Calculated properties

formula; system; theory; remark; bond dissociation energy at 0 K [eV]
PHF → PH + F (gas phase); -; ωB97M-V//ωB97X-D3(BJ); not checked against measurements; 4.77
gas-phase dissociation Hthd → (CH3)3CCCHC(O)C(CH3)3 + OH; parent molecule: 2,2,6,6-tetramethyl-3,5-heptanedione (enol); B2GP-PLYP-D3(BJ)//ωB97X-D3(BJ); not checked against measurements; 5.11
gas-phase dissociation SiF2(SMe) → SiF(SMe) + F; -; CCSD(T)//ωB97X-D3(BJ); not checked against measurements; 4.61
reaction Pt(CO)2(PF3)(g) → Pt(CO)2(g) + PF3(g); -; PBE0-D3(BJ)//ωB97X-D3(BJ); not checked against measurements; 1.13
SiF2I → SiFI + F (gas phase); -; r2SCAN-D4//ωB97X-D3(BJ); not checked against measurements; 4.90
gas-phase dissociation Mo(EtCp)(CO)(NO) → Mo(CO)(NO) + EtCp; -; r2SCAN-D4//ωB97X-D3(BJ); "not checked against measurements; the double hybrid and the other functionals disagree; a ground state's spin is unsure"; 4.31
HfFCl3 → HfFCl2 + Cl (gas phase); -; r2SCAN-D4//ωB97X-D3(BJ); not checked against measurements; 5.26
gas-phase dissociation GaH2(NHMe) → GaH(NHMe) + H; -; PBE0-D3(BJ)//ωB97X-D3(BJ); not checked against measurements; 3.34
CFI2 → CI2 + F (gas phase); -; PBE0-D3(BJ)//ωB97X-D3(BJ); not checked against measurements; 4.43
the gas-phase dissociation AlCl(NH2)2 → Al(NH2)2 + Cl; -; CCSD(T)//ωB97X-D3(BJ); not checked against measurements; 5.24
gas-phase dissociation BiPh2 → BiPh + Ph; -; ωB97M-V//ωB97X-D3(BJ); not checked against measurements; 2.27
gas-phase dissociation Mo(CO)2(CNMe) → Mo(CO)2 + CNMe; CNMe: methyl isocyanide; B2GP-PLYP-D3(BJ)//ωB97X-D3(BJ); "not checked against measurements; a ground state's spin is unsure"; 2.75